## Cs2TiBrI2Cl3 (Cm)
GGA-PBE results
remark: doubtful: it includes the strain energy of another functional's geometry
E_mix (ref. Cs2TiBrI5 and Cs2TiBrCl5, both I4mm): 5.845 meV/atom